Formula	Space group	System	Functional	Remark	Result
Zr2TiSiO8	Cmm2	Sb_Ti, 1 of 4 replaced	DFT (r2SCAN)	-	net spin magnetic moment per cell 1 μ_B; highest spin magnetic moment among all atomic sites 0.598 μ_B
Rb3MnH5	I4/mcm	neutral V_H (1-fold site), 36-atom supercell	HLE17	not the ground state; doubtful: the run may have ended in a false, metastable or unconverged electronic or spin state	net spin magnetic moment per cell 9 μ_B; highest spin magnetic moment among all atomic sites 4.577 μ_B
Cu2NiSnO4	P2/m	Co_Cu (site 2 of 2), 12.5% Co doping	PBEsol+U	-	net spin magnetic moment per cell 10 μ_B; highest spin magnetic moment among all atomic sites 2.088 μ_B
ferroelectric LiTaO3	-	Pb_Ta, 1 of 8 replaced	MGGAC	-	net spin magnetic moment per cell 1 μ_B; highest spin magnetic moment among all atomic sites 0.136 μ_B
ordered Zr0.5Ti0.5SiO4	Cm	Nb_Ti, 1 of 4 replaced	DFT (r2SCAN)	-	net spin magnetic moment per cell 1 μ_B; highest spin magnetic moment among all atomic sites 0.311 μ_B
Nb2O5	P-1	Ge_Nb, 1 of 8 replaced	SOGGA11	-	net spin magnetic moment per cell 1 μ_B; highest spin magnetic moment among all atomic sites 0.680 μ_B
YVO4	I41/amd	Ce_Y, 1 of 6 replaced	AM05+U+SOC	-	net spin magnetic moment per cell 0.932 μ_B; highest spin magnetic moment among all atomic sites 0.888 μ_B; largest orbital moment magnitude on any atom 0.863 μ_B
NaCuMnSe2	Cm	Pb_Cu, 1 of 6 replaced	DFT-PBEsol	doubtful: it relaxed to a cell whose proportions differ from the given one's by over 8%	net spin magnetic moment per cell 1 μ_B; highest spin magnetic moment among all atomic sites 3.999 μ_B
Li2MgCoF6	R3	Pb_Li (6-fold site), 1 of 8 replaced	DFT-PBEsol	-	net spin magnetic moment per cell 11 μ_B; highest spin magnetic moment among all atomic sites 2.449 μ_B
Ni3Fe	Cm	neutral Ni vacancy (site 2 of 4), 32-atom cell	hybrid DFT (HSE06)	-	net spin magnetic moment per cell 44.33 μ_B; highest spin magnetic moment among all atomic sites 3.396 μ_B
BaZnCr2O8	R-3	neutral Zn_Cr, 36-atom supercell	r²SCAN+rVV10	-	net spin magnetic moment per cell 2 μ_B; highest spin magnetic moment among all atomic sites 0.865 μ_B
ordered W0.5Mo0.5S0.25Te1.75	P3m1	Sn_W (next to 6 Te), 1 of 6 replaced	r²SCAN+rVV10	doubtful: the moment doesn't fit the electron count, so bands are partly filled on this k-mesh	net spin magnetic moment per cell 0.951 μ_B; highest spin magnetic moment among all atomic sites 0.301 μ_B